Computed values

With DFT (PBEsol), we obtain for TiRh₃ [P6₃/mmc, #194] a formation energy of -0.62 eV/atom.
Calculations on VZrPtSe₆ [P3m1, #156] with DFT (LDA) (remark: doubtful: it includes the strain energy of another functional's geometry) yield a formation energy of -0.76 eV/atom.
Calculations on ordered Ti₃Te₀.₅S₀.₅ [Pm, #6] with MS1 (remark: doubtful: it includes the strain energy of another functional's geometry) yield a formation energy of -0.58 eV/atom.
Calculations on MgScAlTe₄ [I4̄, #82] with DFT (PBEsol) yield a formation energy of -0.67 eV/atom.